Relaxed structures from a DFT study of Ir(hfac)(CO)2 adsorbed on Ir(111) precovered with 5.6 NH per nm²

They can include metastable forms and reference structures, such as a clean host or a free molecule. Learned potentials proposed many of the starting structures, and made any amorphous part.

A slab (C7F6H10Ir151N9O4), relaxed in rev-vdW-DF2 with the first 100 atoms held:
187
Lattice="13.643 0 0 -6.8215 11.8152 0 0 0 30" pbc="T T F"
Ir 1.364 0.788 6
Ir 4.093 0.788 6
Ir 6.822 0.788 6
Ir 9.55 0.788 6
Ir 12.279 0.788 6
Ir 0 3.151 6
Ir 2.729 3.151 6
Ir 5.457 3.151 6
Ir 8.186 3.151 6
Ir 10.914 3.151 6
Ir -1.364 5.514 6
Ir 1.364 5.514 6
Ir 4.093 5.514 6
Ir 6.822 5.514 6
Ir 9.55 5.514 6
Ir -2.729 7.877 6
Ir 0 7.877 6
Ir 2.729 7.877 6
Ir 5.457 7.877 6
Ir 8.186 7.877 6
Ir -4.093 10.24 6
Ir -1.364 10.24 6
Ir 1.364 10.24 6
Ir 4.093 10.24 6
Ir 6.822 10.24 6
Ir 0 0 8.228
Ir 2.729 0 8.228
Ir 5.457 0 8.228
Ir 8.186 0 8.228
Ir 10.914 0 8.228
Ir -1.364 2.363 8.228
Ir 1.364 2.363 8.228
Ir 4.093 2.363 8.228
Ir 6.822 2.363 8.228
Ir 9.55 2.363 8.228
Ir -2.729 4.726 8.228
Ir 0 4.726 8.228
Ir 2.729 4.726 8.228
Ir 5.457 4.726 8.228
Ir 8.186 4.726 8.228
Ir -4.093 7.089 8.228
Ir -1.364 7.089 8.228
Ir 1.364 7.089 8.228
Ir 4.093 7.089 8.228
Ir 6.822 7.089 8.228
Ir -5.457 9.452 8.228
Ir -2.729 9.452 8.228
Ir 0 9.452 8.228
Ir 2.729 9.452 8.228
Ir 5.457 9.452 8.228
Ir 0 1.575 10.456
Ir 2.729 1.575 10.456
Ir 5.457 1.575 10.456
Ir 8.186 1.575 10.456
Ir 10.914 1.575 10.456
Ir -1.364 3.938 10.456
Ir 1.364 3.938 10.456
Ir 4.093 3.938 10.456
Ir 6.822 3.938 10.456
Ir 9.55 3.938 10.456
Ir -2.729 6.301 10.456
Ir 0 6.301 10.456
Ir 2.729 6.301 10.456
Ir 5.457 6.301 10.456
Ir 8.186 6.301 10.456
Ir -4.093 8.664 10.456
Ir -1.364 8.664 10.456
Ir 1.364 8.664 10.456
Ir 4.093 8.664 10.456
Ir 6.822 8.664 10.456
Ir -5.457 11.028 10.456
Ir -2.729 11.028 10.456
Ir 0 11.028 10.456
Ir 2.729 11.028 10.456
Ir 5.457 11.028 10.456
Ir 1.364 0.788 12.684
Ir 4.093 0.788 12.684
Ir 6.822 0.788 12.684
Ir 9.55 0.788 12.684
Ir 12.279 0.788 12.684
Ir 0 3.151 12.684
Ir 2.729 3.151 12.684
Ir 5.457 3.151 12.684
Ir 8.186 3.151 12.684
Ir 10.914 3.151 12.684
Ir -1.364 5.514 12.684
Ir 1.364 5.514 12.684
Ir 4.093 5.514 12.684
Ir 6.822 5.514 12.684
Ir 9.55 5.514 12.684
Ir -2.729 7.877 12.684
Ir 0 7.877 12.684
Ir 2.729 7.877 12.684
Ir 5.457 7.877 12.684
Ir 8.186 7.877 12.684
Ir -4.093 10.24 12.684
Ir -1.364 10.24 12.684
Ir 1.364 10.24 12.684
Ir 4.093 10.24 12.684
Ir 6.822 10.24 12.684
Ir 13.638 0 14.848
Ir 2.731 -0.001 14.918
Ir 8.187 0.008 14.895
Ir 1.365 2.36 14.925
Ir 4.092 2.372 14.889
Ir 6.815 2.362 14.918
Ir 9.549 2.365 14.87
Ir 12.281 2.355 14.931
Ir -0.003 4.728 14.857
Ir 2.725 4.739 14.92
Ir 5.455 4.726 14.852
Ir 8.184 4.719 14.924
Ir 10.915 4.719 14.913
Ir -4.092 7.096 14.893
Ir -1.369 7.084 14.923
Ir 1.354 7.095 14.918
Ir 4.102 7.089 14.896
Ir 6.829 7.076 14.9
Ir -0.002 9.439 14.926
Ir -5.456 9.455 14.91
Ir -2.725 9.457 14.879
Ir 2.733 9.455 14.885
Ir 5.458 9.454 14.919
Ir -1.358 11.807 14.914
Ir 4.091 11.813 14.929
Ir -0.001 1.563 17.128
Ir 8.15 1.605 17.133
Ir 10.893 1.576 17.121
Ir -1.318 3.911 17.127
Ir 1.425 3.906 17.148
Ir 6.771 3.911 17.122
Ir 2.73 6.313 17.119
Ir 5.5 6.312 17.148
Ir -1.374 8.623 17.142
Ir 6.824 8.613 17.069
Ir -5.504 11.004 17.131
Ir 0.044 11.035 17.124
Ir 5.502 1.538 17.157
Ir 2.742 1.607 17.152
Ir 9.552 3.935 17.224
Ir 4.057 3.975 17.154
Ir -2.73 6.293 17.156
Ir -0.037 6.314 17.155
Ir 8.189 6.341 17.17
Ir -4.137 8.7 17.153
Ir 4.159 8.655 17.173
Ir -2.738 11.034 17.201
Ir 2.756 11.027 17.162
Ir 5.398 10.999 17.16
Ir 1.32 8.635 17.301
N 4.101 0.844 18.429
N 9.534 2.291 18.431
N 0.05 4.71 18.377
N 5.446 4.732 18.395
N 9.541 5.559 18.43
N 2.809 7.828 18.431
N -2.727 9.402 18.404
N 1.37 10.318 18.443
N 6.785 11.803 18.385
H 0.069 4.649 19.398
H 5.453 4.735 19.418
H -2.758 9.414 19.432
H 6.778 11.813 19.409
H 4.097 0.837 19.453
H 9.53 2.272 19.456
H 9.552 5.556 19.457
H 2.823 7.813 19.456
H 1.346 10.323 19.468
F -4.448 11.46 20.655
F 7.424 4.717 20.814
O 0.262 8.725 21.137
F 5.982 6.307 21.24
C -0.749 8.167 21.195
C -1.449 5.696 21.333
Ir -2.365 7.286 21.291
O -3.387 9.057 21.308
O -0.871 4.692 21.373
O 9.487 6.304 21.367
C 8.311 6.848 21.406
C 8 8.203 21.405
H 6.953 8.495 21.439
C -4.675 9.2 21.379
F 7.225 10.846 21.382
C -5.082 10.658 21.544
C 7.201 5.817 21.574
F -4.76 11.105 22.784
F 7.129 5.401 22.865

A slab (H9Ir150N9), relaxed in rev-vdW-DF2 with the first 100 atoms held:
168
Lattice="13.643 0 0 -6.8215 11.8152 0 0 0 30" pbc="T T F"
Ir 1.364 0.788 6
Ir 4.093 0.788 6
Ir 6.821 0.788 6
Ir 9.55 0.788 6
Ir 12.279 0.788 6
Ir 0 3.151 6
Ir 2.729 3.151 6
Ir 5.457 3.151 6
Ir 8.186 3.151 6
Ir 10.914 3.151 6
Ir -1.364 5.514 6
Ir 1.364 5.514 6
Ir 4.093 5.514 6
Ir 6.822 5.514 6
Ir 9.55 5.514 6
Ir -2.729 7.877 6
Ir 0 7.877 6
Ir 2.729 7.877 6
Ir 5.457 7.877 6
Ir 8.186 7.877 6
Ir -4.093 10.24 6
Ir -1.364 10.24 6
Ir 1.364 10.24 6
Ir 4.093 10.24 6
Ir 6.822 10.24 6
Ir 0 0 8.228
Ir 2.729 0 8.228
Ir 5.457 0 8.228
Ir 8.186 0 8.228
Ir 10.914 0 8.228
Ir -1.364 2.363 8.228
Ir 1.364 2.363 8.228
Ir 4.093 2.363 8.228
Ir 6.822 2.363 8.228
Ir 9.55 2.363 8.228
Ir -2.729 4.726 8.228
Ir 0 4.726 8.228
Ir 2.729 4.726 8.228
Ir 5.457 4.726 8.228
Ir 8.186 4.726 8.228
Ir -4.093 7.089 8.228
Ir -1.364 7.089 8.228
Ir 1.364 7.089 8.228
Ir 4.093 7.089 8.228
Ir 6.821 7.089 8.228
Ir -5.457 9.452 8.228
Ir -2.729 9.452 8.228
Ir 0 9.452 8.228
Ir 2.729 9.452 8.228
Ir 5.457 9.452 8.228
Ir 0 1.575 10.456
Ir 2.729 1.575 10.456
Ir 5.457 1.575 10.456
Ir 8.186 1.575 10.456
Ir 10.914 1.575 10.456
Ir -1.364 3.938 10.456
Ir 1.364 3.938 10.456
Ir 4.093 3.938 10.456
Ir 6.822 3.938 10.456
Ir 9.55 3.938 10.456
Ir -2.729 6.301 10.456
Ir 0 6.301 10.456
Ir 2.729 6.301 10.456
Ir 5.457 6.301 10.456
Ir 8.186 6.301 10.456
Ir -4.093 8.665 10.456
Ir -1.364 8.665 10.456
Ir 1.364 8.665 10.456
Ir 4.093 8.665 10.456
Ir 6.821 8.665 10.456
Ir -5.457 11.027 10.456
Ir -2.729 11.027 10.456
Ir 0 11.027 10.456
Ir 2.729 11.027 10.456
Ir 5.457 11.027 10.456
Ir 1.364 0.788 12.684
Ir 4.093 0.788 12.684
Ir 6.821 0.788 12.684
Ir 9.55 0.788 12.684
Ir 12.279 0.788 12.684
Ir 0 3.151 12.684
Ir 2.729 3.151 12.684
Ir 5.457 3.151 12.684
Ir 8.186 3.151 12.684
Ir 10.914 3.151 12.684
Ir -1.364 5.514 12.684
Ir 1.364 5.514 12.684
Ir 4.093 5.514 12.684
Ir 6.822 5.514 12.684
Ir 9.55 5.514 12.684
Ir -2.729 7.877 12.684
Ir 0 7.877 12.684
Ir 2.729 7.877 12.684
Ir 5.457 7.877 12.684
Ir 8.186 7.877 12.684
Ir -4.093 10.24 12.684
Ir -1.364 10.24 12.684
Ir 1.364 10.24 12.684
Ir 4.093 10.24 12.684
Ir 6.822 10.24 12.684
Ir 0 0.007 14.897
Ir 2.719 0.001 14.906
Ir 5.451 0.006 14.894
Ir 8.195 0.011 14.924
Ir 1.368 2.357 14.897
Ir 4.092 2.374 14.879
Ir 6.819 2.356 14.917
Ir 9.557 2.365 14.885
Ir 12.266 2.37 14.924
Ir -0.001 4.73 14.882
Ir 2.726 4.719 14.915
Ir 5.456 4.723 14.921
Ir 8.187 4.734 14.902
Ir 10.917 4.711 14.921
Ir -4.089 7.083 14.9
Ir -1.361 7.083 14.884
Ir 1.369 7.092 14.917
Ir 4.091 7.092 14.898
Ir 6.813 7.093 14.916
Ir -2.739 9.441 14.89
Ir 0.011 9.448 14.908
Ir 5.459 9.441 14.917
Ir -5.459 9.453 14.887
Ir 2.729 9.46 14.881
Ir 4.095 11.809 14.923
Ir 2.724 1.533 17.128
Ir 5.445 1.529 17.142
Ir 10.929 1.541 17.143
Ir -0.013 1.583 17.114
Ir 1.328 3.926 17.137
Ir 6.844 3.948 17.108
Ir -2.728 6.287 17.119
Ir 2.668 6.26 17.14
Ir 5.434 6.29 17.14
Ir 8.174 6.318 17.105
Ir 1.313 8.635 17.139
Ir -1.381 8.706 17.071
Ir 4.071 8.662 17.127
Ir -2.764 10.966 17.055
Ir -0.079 11.028 17.079
Ir 5.496 11.025 17.102
Ir 4.074 3.916 17.224
Ir 9.528 3.972 17.15
Ir 0.019 6.352 17.177
Ir -4.027 8.648 17.167
Ir 2.697 10.994 17.211
Ir -5.431 11.08 17.172
Ir 8.12 1.542 17.301
Ir -1.458 3.887 17.31
Ir 6.757 8.618 17.301
N 9.602 0.77 18.446
N 4.082 2.266 18.424
N 0.038 3.094 18.44
N 8.156 3.234 18.445
N -1.37 5.598 18.424
N 4.059 5.559 18.433
N 8.266 7.83 18.423
N 2.688 9.354 18.423
N 6.829 10.316 18.428
H 4.081 2.233 19.448
H -1.392 5.637 19.446
H 8.296 7.793 19.446
H 2.669 9.338 19.447
H 9.615 0.76 19.471
H 0.071 3.059 19.463
H 8.144 3.263 19.469
H 4.07 5.572 19.457
H 6.823 10.342 19.451
